Calculated properties

thermal ALD of rhodium on Rh(100) with RhCp(C2H4)2 as the precursor, O2 as the first co-reactant and H2 as the second, doses: 10 Pa for 2 s then 100 Pa for 10 s then 100 Pa for 10 s, with 5 s purges
functional: a mean-field microkinetic model on rev-vdW-DF2 (worse than guessing on published processes)
remark: this model missed its lab check; the precursor already loosens a ligand as it lands; the model has no sink for the precursor's carbon, so any that stays limits growth; saturation is unsure, as dense layers rebuild the surface; self-limited growth
net growth per cycle (GPC) of Rh at 200 °C: 2.0 atoms/nm²
net growth per cycle (GPC) of Rh at 300 °C: 2.0 atoms/nm²
net growth per cycle (GPC) of Rh at 400 °C: 1.9 atoms/nm²